DFT results

HSE run on InGaZnO4 (P2/m), Sn on Ga's site next to a vacancy of O, with its cations ordered, on the O site with 1 Ga + 3 In neighbours at a mean 2.15 Å, net spin 0 μB at charge +3 and 1 μB at charge +2, in a metastable form at charge +2 (remark: one charge is never the lowest (negative U); the pair isn't bound at some charges; one vibration describes it poorly; such barriers missed their lab check, and real ones can be far lower) finished: hole capture barrier Eb (classical, CCD, initial charge state q = +2) = 0.00 eV
r²SCAN+rVV10 on rev-vdW-DF2 geometries run on α-SiO₂(0001) (quartz) bearing 9.7 geminal Si-OH groups per nm², ordered monolayer of the silanetriol C11H26O3Si (O-H* + R-Si(OH)3 → O-Si(OH)2R* + H2O, R = undecyl), 4.87 × 10¹⁴ molecules/cm², 1 per cell (remark: not checked against measurements; the silanes aren't cross-linked; includes a rearrangement of the surface) finished: reaction energy per molecule relative to the uncoated surface and gas-phase molecules (negative = favorable) = -1.37 eV